| formula | symmetry | system | theory | remark | result |
|---|---|---|---|---|---|
| one W atom replacing one Al atom 2.9 Å under the Al-terminated (100) face of NiAl | - | - | r2SCAN+rVV10 on rescaled rev-vdW-DF2 geometries | the same calculation in rev-vdW-DF2 missed its lab check on pure metals | energy of segregation from the corresponding site 5.7 Å deep to this site (negative if favorable) -0.13 eV |
| Ti | P6₃/mmc, No. 194 | Pt substituting for Ti at the unstable stacking fault for 1/3[1̄21̄0] slip on (101̄0) | r2SCAN | not checked against measurements; this method probably overstates the magnetism | segregation energy at the site closest to the fault plane (negative = bound) -0.222 eV; segregation energy at the lowest-energy site near the fault (negative = bound) -0.432 eV |